LaAgTi2O6 (R32), (02-21) surface; r2SCAN meta-GGA; surface energy γ: 1.0 J m-2
CaMn₄O₅(0 1 2̄) (P1̄, no. 2); r2SCAN+U; surface energy γ: 0.8 J m-2
rhombohedral FeF3 (R-3c), (11-26) surface; r2SCAN+U; surface energy γ: 0.8 J m-2
KBaBiNbO₆(3 1 1) (F4̄3m, no. 216); r2SCAN meta-GGA (remark: perhaps lowered by a distortion); surface energy γ: 0.6 J m-2
YAlS₃(1 0 1) (Pnma, no. 62); r2SCAN meta-GGA; surface energy γ: 0.7 J m-2
Mg31ZnO32 (P4/mmm), (001) surface; r2SCAN meta-GGA; surface energy γ: 1.0 J m-2
Sr₂AgHgCdV₃O₁₂(1 1 0) (Ibca, no. 73); r2SCAN meta-GGA; surface energy γ: 0.8 J m-2
CsGeSe₂(1 0 0) (C2/m, no. 12); r2SCAN+rVV10; surface energy γ: 0.3 J m-2
HfO2 (C2/m), (001) surface; r2SCAN meta-GGA; surface energy γ: 1.2 J m-2
Be₂Si₂As₃P(1 1 0) (C2, no. 5); r2SCAN meta-GGA; surface energy γ: 1.1 J m-2
Mg₇CrSn₄N₁₂(1 3 0) (Pmn2₁, no. 31), no spin; r2SCAN meta-GGA; surface energy γ: 1.6 J m-2
RbHg₂AlTe₄(0001) (P3₁21, no. 152); r2SCAN meta-GGA (remark: may be polar); surface energy γ: 0.3 J m-2
BaHfTe₃(0 0 1) (Pnma, no. 62); r2SCAN meta-GGA; surface energy γ: 0.4 J m-2
Mg₃B₄O(011̄8) (R3̄m, no. 166); r2SCAN meta-GGA; surface energy γ: 1.6 J m-2
AgBiO₂(1 1 1) (Aem2, no. 39); r2SCAN+rVV10; surface energy γ: 0.8 J m-2
Ba₂Zn(1 0 7) (I4/mmm, no. 139); r2SCAN+rVV10; surface energy γ: 0.5 J m-2
Rb₃AsTe₃(2 1 0) (C2/c, no. 15); r2SCAN+rVV10; surface energy γ: 0.2 J m-2
TlSn₂Br₅(1 1 2) (I4/mcm, no. 140); r2SCAN+rVV10; surface energy γ: 0.2 J m-2
Ga₇AlSb₄As₄(1 0 2̄) (P2, no. 3); r2SCAN+rVV10; surface energy γ: 0.8 J m-2
Mo₂GeAs(202̄3) (P6̄m2, no. 187); r2SCAN meta-GGA; surface energy γ: 1.9 J m-2
Mn₄GeSi₃(1 1 1̄) (Pm, no. 6); r2SCAN meta-GGA; surface energy γ: 1.4 J m-2
Mg₆GaGe₂(101̄1) (P6̄2m, no. 189); r2SCAN meta-GGA; surface energy γ: 0.8 J m-2
Sc₂Al₅Si(1 1 2) (P4/mmm, no. 123); r2SCAN+rVV10; surface energy γ: 1.2 J m-2
MgFe₂PdO₆(0001) (R3, no. 146); r2SCAN+U; surface energy γ: 1.4 J m-2
MgCdSb₂(0 0 1) (P2₁2₁2₁, no. 19); r2SCAN meta-GGA; surface energy γ: 0.4 J m-2
Al₃SiCN₃(112̄1) (P3m1, no. 156); r2SCAN meta-GGA (remark: may be polar); surface energy γ: 3.0 J m-2
karrooite (MgTi2O5) (Cmcm), (100) surface; r2SCAN+rVV10; surface energy γ: 1.2 J m-2
potassium fluoride(101̄1) (P6₃/mmc, no. 194); r2SCAN meta-GGA; surface energy γ: 0.4 J m-2
silver orthothiophosphate(1 1 1̄) (Cm, no. 8); r2SCAN+rVV10; surface energy γ: 0.4 J m-2
MnZn₃(101̄0) (P6₃/mmc, no. 194); r2SCAN meta-GGA; surface energy γ: 1.0 J m-2
Cs2Rb2Te3S3 (P1), (101) surface; r2SCAN+rVV10; surface energy γ: 0.3 J m-2
La₄O(1 1 1) (Pm3̄m, no. 221); r2SCAN+rVV10; surface energy γ: 0.9 J m-2